Simulation summary

crystal, symmetry, theory, magnetic moment per atom [μ_B/atom]
YRhB2O6, "C2/c, #15", r2SCAN, 0.00